Mn2ReAl5 (Amm2) by HSE (remark: doubtful: it includes the strain energy of another functional's geometry) => E_f -0.12 eV per atom
Ag8Ni (I4/mmm) by PET-OMat-S (machine-learned potential) => E_f 0.07 eV per atom
W3GaC2 (#194) by r²SCAN => E_f 0.17 eV per atom
CaYCo2Si (Imm2) by r²SCAN => E_f -0.24 eV per atom
ScMo2AlIn3 (#65), ordering with Cmmm symmetry, 50% of pairs unlike by PET-OMat-S (machine-learned potential) => E_f -0.01 eV per atom
TaWRuNi5 (#38) by GGA-PBEsol => E_f -0.23 eV per atom
YTiZrIr2 (#119) by LAK (remark: doubtful: it includes the strain energy of another functional's geometry) => E_f -0.90 eV per atom
PdNi2SnIn6 (#6) by GGA-PBEsol => E_f -0.13 eV per atom